## H/Si(110) (H-capped everywhere but the reacting site), band of the rock of GeH3 bonded to Ge (2 modes per cell) at the reacting site before the step GeH3* → GeH* + H2(g) (at two bonded surface atoms (Ge-GeH3 and Ge-H)), computational cell 1.3 nm² in area
rev-vdW-DF2 results
remark: not checked against measurements
IR intensity per cell from the dynamic dipole normal to the surface: 1.7 km/mol

## α-cristobalite SiO2(101) surface with 4.9 single silanol groups per nm², band of the rock of CH3 bonded to In (mixed with the motion of the slab's own bonds; 4 modes per cell) at the reacting site after the step O-H* + InMe3 → O-InMe2* + CH4, computational cell 1.6 nm² in area
GGA-PBEsol results
remark: not checked against measurements; the product may have lower forms; less sure, as it couples to atoms that were held; rough, from few k-points
sum of the two in-plane components of the infrared intensity per cell: 320 km/mol

## hydroxylated monoclinic HfO2(-111) slab carrying 2.3 bridging and 2.3 terminal OH groups per square nanometer, band of the skeletal bend at C bonded to Mo and O (mixed with the skeletal bend at Mo bonded to five C and O; skeletal bend at O bonded to C and Hf; the highest in wavenumber of 3 such; 2 modes per cell) at the reacting site after the step Mo(CO)6 → Mo(CO)5* + CO, computational cell 1.3 nm² in area
r2SCAN+rVV10 results
remark: not checked against measurements; the product may have lower forms
IR intensity per cell from the dynamic dipole normal to the surface: 0.8 km/mol

## β-Si3N4(0001) covered with NH2 (6.0 nm⁻²) and NH (6.0 nm⁻²), band of the rock of CH3 bonded to N (mixed with the antisymmetric deformation of CH3 bonded to N; the highest in wavenumber of 4 such; one mode per cell) at the reacting site after the step N-H* + SiMe3(NMe2) → N-SiMe2(NMe2)* + CH4, computational cell 1.5 nm² in area
GGA-PBEsol results
remark: not checked against measurements; the product may have lower forms
IR intensity per cell from the dynamic dipole normal to the surface: 13 km/mol

## hydroxylated α-Al2O3(0001), with 15.3 bridging OH per nm², band of the rock of CH3 bonded to Si (mixed with the antisymmetric Si-C stretch of CH3 bonded to Si; the 3rd highest in wavenumber of 3 such; 2 modes per cell) at the reacting site after the step O-H* + SiMe3(NMe2) → O-SiMe3* + HNMe2, 1.4 nm² cell
GGA-PBEsol results
remark: not checked against measurements; the product may have lower forms; rough, from few k-points
sum of the two in-plane components of the infrared intensity per cell: 49 km/mol

## AlN(10-10) with 1 ML NH2 atop surface Al and 1 ML H atop surface N (one per site), band of the scissor of NH2 bonded to Al (6 modes per cell) at the reacting site before the step N-H* + MoO2Cl2 → N-MoO2Cl* + HCl, computational cell 0.9 nm² in area
rev-vdW-DF2 results
remark: not checked against measurements
IR intensity per cell from the dynamic dipole normal to the surface: 96 km/mol